DFT results

Calculations on CsGe₃Rh₄(0001) (space group R3̄m, No. 166) with r2SCAN+rVV10 yield a surface energy of 0.5 J/m2.
With DFT-r2SCAN, we obtain for Pb₃Pd₅(010) (space group C2/c, No. 15) a surface energy of 0.9 J/m2.
With r2SCAN+rVV10, we obtain for Ru₈Sc₃Sn₂Ta₃(211) (space group Pm3̄m, No. 221) a surface energy of 2.9 J/m2.
Calculations on AuO₂Sc(101̄0) (space group P6₃/mmc, No. 194) with DFT-r2SCAN yield a surface energy of 0.9 J/m2.